Computed values

formula, space group, theory, net magnetic moment [μB/atom]
tetragonal TiCu2Ni2, I4/mmm, DFT (r2SCAN), 0.1